DFT results

compound	theory	remark	log10(k∞/s⁻¹) at 200 °C	log10(k∞/s⁻¹) at 300 °C	log10(k∞/s⁻¹) at 400 °C
gas-phase reaction Sn(OiPr)2 → SnH(OiPr) + Me2CO	transition-state theory on ωB97M-V//PBE0-D3(BJ)	not checked against measurements; the saddle lies below the separated products	0.8	3.0	4.6
the gas-phase reaction B(OtBu)3 → B(OH)(OtBu)2 + Me2C=CH2	transition-state theory on PBE0-D3(BJ)	not checked against measurements	-11.1	-6.6	-3.4
gas-phase reaction Hf(NEtMe)4 → HfH(NEtMe)3 + MeN=CHMe	transition-state theory on PBE0-D3(BJ)	not checked against measurements; the saddle lies below the separated products	-6.1	-2.7	-0.3
gas-phase reaction Zr(NiPr2)(OMe)3 → Zr(NHiPr)(OMe)3 + propene	transition-state theory on ωB97M(2)//PBE0-D3(BJ)	not checked against measurements	-18.0	-12.6	-8.8